orthorhombic ordered Sn0.5Ge0.5N [No. 46], +0.5% equibiaxial strain in (001)
functional: PET-OMAD-S+D3(BJ) (machine-learned potential)
atomic volume: 13.6 Å³/atom